DFT results

Crystal & Space group & Theory & Remark & Result \\
\hline
C$_{20}$H$_{12}$N$_2$O$_2$ & P$\bar{1}$ & HSE & - & computed least direct gap 2.02 eV; computed band gap with spin-orbit coupling 1.99 eV \\
Mo$_3$Cr$_3$B$_4$ & Amm2 & r²SCAN & - & log moment slope with log volume 7.74; hydrostatic bulk modulus 262 GPa \\
CmS$_2$Br$_2$ & C2/m & r²SCAN+rVV10 & - & formation energy -1.39 eV per atom \\
Cs$_2$KNpO$_4$ & P2/m & r²SCAN & - & effective density of valence states at 300 K 6.1e+20 per cm³; distance to the next valence band of its spin 0.49 eV; distance to the valence top of the other spin 1.65 eV \\
CrGeON & Pmc2$_1$ & r²SCAN shifted to the HSE06 gap & - & refractive index at long wavelengths 2.83; electronic permittivity 8.03; refractive index at 589 nm 2.82; birefringence at long wavelengths 0.980; birefringence at 589 nm 0.958; onset of direct absorption at 1 per μm 1.73 eV \\
Sr$_4$Y$_3$F$_{17}$ & P1 & r²SCAN & - & volume 13.5 Å³ per atom \\
La$_3$Rh$_2$PdIn$_3$ & P$\bar{6}$2m & r²SCAN & - & shear modulus 29.1 GPa; Young's modulus 78.6 GPa; Poisson ratio 0.35; density 8.43 g/cm³; hydrostatic bulk modulus 87.6 GPa; universal anisotropy index 0.39 \\
Au$_5$Zn$_2$ & C2/c & r²SCAN & metallic, and in good metals electrons carry most of the heat & bulk over shear modulus 6.04; longitudinal sound speed 3.13 km/s; transverse sound speed 1.15 km/s; mean sound speed 1.31 km/s; Debye temperature 153 K; minimum lattice thermal conductivity 0.46 W/(m K) \\